First-principles data

V_O filled by one H in amorphous In-Zn-O, In:Zn = 1:2, charge state +1, H bonded to Zn (1.69 Å) and In (2.05 Å), closest O 2.74 Å away from H | r²SCAN (remark: a learned potential made the glass; this method's wavenumbers just missed their lab check) | top harmonic frequency among the H vibrations: 1385 cm^-1 | q_Bader(H): -0.48 e
H_i defect in amorphous Ga-Zn oxide, cation ratio Ga:Zn = 1:5, total charge -1, r(H–Zn)₁ = 1.54 Å, r(H–Zn)₂ = 2.02 Å, r(H···O) = 2.48 Å to the nearest O | r²SCAN (remark: a learned potential made the glass; this method's wavenumbers just missed their lab check) | top harmonic frequency among the H vibrations: 1818 cm^-1 | q_Bader(H): -0.40 e
interstitial H in amorphous In-Ga-Zn oxide (In:Ga:Zn = 1:4:1), charge -1, with H bonded to Ga at 1.77 Å, In at 1.87 Å, Ga at 2.16 Å, and 2.33 Å from the nearest O | r²SCAN (remark: a learned potential made the glass; this method's wavenumbers just missed their lab check) | top harmonic frequency among the H vibrations: 1630 cm^-1 | q_Bader(H): -0.50 e
V_O filled by one H in amorphous In-Zn-O, In:Zn = 5:1, total charge +1, r(H–In)₁ = 1.79 Å, r(H–In)₂ = 2.24 Å, r(H···O) = 2.54 Å to the nearest O | r²SCAN (remark: a learned potential made the glass; this method's wavenumbers just missed their lab check) | top harmonic frequency among the H vibrations: 1577 cm^-1 | q_Bader(H): -0.42 e
O vacancy occupied by a single H atom in amorphous In-Ga-Zn-O (In:Ga:Zn = 1:1:2), charge +1, with H bonded to Ga at 1.68 Å, Zn at 1.92 Å, In at 2.22 Å, and 2.70 Å from the nearest O | r²SCAN (remark: a learned potential made the glass; this method's wavenumbers just missed their lab check) | top harmonic frequency among the H vibrations: 1477 cm^-1 | q_Bader(H): -0.50 e
O vacancy occupied by a single H atom in amorphous In-Ga-Zn-O (In:Ga:Zn = 3:1:1), defect charge +1, H lying 2.37 Å from the closest O and bound to In at 1.80 and 1.97 Å and to Zn at 2.13 Å | r²SCAN (remark: a learned potential made the glass; this method's wavenumbers just missed their lab check) | top harmonic frequency among the H vibrations: 1590 cm^-1 | q_Bader(H): -0.43 e
an O vacancy holding one H in amorphous In-Zn oxide (In:Zn = 1:3), charge -1, with H bonded to Zn at 1.70 Å, Zn at 1.89 Å, and 2.78 Å from the nearest O | r²SCAN (remark: a learned potential made the glass; this method's wavenumbers just missed their lab check) | top harmonic frequency among the H vibrations: 1301 cm^-1 | q_Bader(H): -0.48 e
H interstitial in amorphous Ga2O3, -1 charge state, H–Ga bond length 1.51 Å, shortest H···O distance 2.25 Å | r²SCAN (remark: a learned potential made the glass; this method's wavenumbers just missed their lab check) | top harmonic frequency among the H vibrations: 2171 cm^-1 | q_Bader(H): -0.36 e
hydrogen interstitial (H_i) in a-In-Ga-Zn-O with In:Ga:Zn = 1:1:4, total charge -1, r(H–Zn)₁ = 1.59 Å, r(H–Zn)₂ = 2.25 Å, r(H···O) = 2.54 Å to the nearest O | r²SCAN (remark: a learned potential made the glass; this method's wavenumbers just missed their lab check) | top harmonic frequency among the H vibrations: 1544 cm^-1 | q_Bader(H): -0.41 e
interstitial H in amorphous In-Zn oxide (In:Zn = 2:1), charge -1, with H bonded to In at 1.99 Å, In at 2.06 Å, and 2.58 Å from the nearest O | r²SCAN (remark: a learned potential made the glass; this method's wavenumbers just missed their lab check) | top harmonic frequency among the H vibrations: 1160 cm^-1 | q_Bader(H): -0.48 e
hydrogen interstitial (H_i) in a-In-Ga-Zn-O with In:Ga:Zn = 1:3:2, charge state -1, H bonded to Zn (1.76 Å) and In (1.83 Å), closest O 2.40 Å away from H | r²SCAN (remark: a learned potential made the glass; this method's wavenumbers just missed their lab check) | top harmonic frequency among the H vibrations: 1612 cm^-1 | q_Bader(H): -0.45 e
hydrogen interstitial (H_i) in a-In-Sn-Zn-O with In:Sn:Zn = 3:1:2, total charge -1, r(H–Zn)₁ = 1.66 Å, r(H–Zn)₂ = 1.75 Å, r(H···O) = 2.71 Å to the nearest O | r²SCAN (remark: a learned potential made the glass; this method's wavenumbers just missed their lab check) | top harmonic frequency among the H vibrations: 1394 cm^-1 | q_Bader(H): -0.42 e